Formula & Symmetry & Case & Functional & Result \\
\hline
ZrSnO4 & Cmmm & - & r²SCAN & bulk modulus K 209 GPa \\
ilmenite-type CuVO₃ & R3̄ & nitrogen dopant on an oxygen site & the study of a defect (r²SCAN, against HSE06's band edges) & E_f(defect) at EF = (EV + EC)/2 for the most favorable chemical potentials 2.59 eV \\
CaSeO4 & I41/a & (001) surface & r²SCAN & IP 7.9 eV \\
CON2S2 & P212121 & - & r²SCAN+rVV10 & bulk modulus K 12 GPa \\